{"compound": "bare Al(111)", "system": "ordered monolayer of the carboxylic acid C3H6O2 (R-COOH → RCOO* + ½ H2, R = ethyl), 3.63 molecules per nm², 1 per cell", "method": "rev-vdW-DF2", "remark": "not checked against measurements", "work function of the surface without the monolayer [eV]": 4.25}
{"compound": "bare Cu(100) substrate", "system": "ordered monolayer of the phosphonic acid C12H24F3O3P (R-PO(OH)2 → RPO3H* + ½ H2, R = 12,12,12-trifluorododecyl), 3.16 molecules per nm², 1 per cell", "method": "optB88-vdW on rev-vdW-DF2 geometries", "remark": "not checked against measurements; noisy by about 0.05 eV", "work function of the surface without the monolayer [eV]": 4.85}
{"compound": "bare Ir(111) substrate", "system": "ordered monolayer of the carboxylic acid C12H24O3 (R-COOH → RCOO* + ½ H2, R = 11-hydroxyundecyl), 5.24 molecules per nm², 1 per cell", "method": "r²SCAN+rVV10 on rev-vdW-DF2 geometries", "remark": "not checked against measurements", "work function of the surface without the monolayer [eV]": 5.64}